DFT results

polar Pca2₁ HfO₂ containing Ca on 3.12% of cation sites together with compensating O-site vacancies on 1.56% of O sites, clamped to the polar phase's (001) plane at -1% biaxial strain, in its own lowest orientation, one quasi-random Hf31CaO63 cell by r2SCAN+rVV10 → effective coordination number of calcium 5.9, mean bond distance of Ca to its bonded neighbours 2.281 Å, effective coordination number of hafnium 6.7, mean bond distance of Hf to its bonded neighbours 2.121 Å, effective coordination number of oxygen 3.4, mean bond distance of O to its bonded neighbours 2.121 Å